When the (100) surface of GeSiN2O (space group P21) (19.2 Å film) is calculated with DFT (PBEsol), the ionization potential is 6.8 eV.